1. Ag5BrF4 (#87): r²SCAN+D3(BJ) atomic volume 16 Å³ per atom